Simulation summary

| Formula | Symmetry | Case | Method | Result |
|---|---|---|---|---|
| Hf-Pt-Pd compound HfPt₃Pd₄ | #71 | (010) surface, 9.9 Å thick | DFT (LDA) | electron work function 5.05 eV |
| zirconium titanium nitride Zr₄Ti₃N₇ | #2 | V_Zr (q = 0) defect (site 1 of 2), supercell size: 28 atoms | DFT (r2SCAN) | mean radial displacement of the defect's first coordination shell (positive outward) 0.073 Å; maximum host-atom displacement 0.206 Å |
| hafnium selenide Hf₃Se₄ | #12 | - | SCAN+rVV10 | DOS near EF (about ±0.2 eV) 0.453 states/eV per atom |
| Co-Ni-Cu compound Co₃NiCu₃ | #107 | (100) surface, 3.7 Å thick | DFT-PBEsol | average nearest-neighbor distance ⟨dNN⟩ 2.348 Å; slab thickness d between the centres of the outermost atoms 2.521 Å; minimum distance between any two atoms 2.118 Å |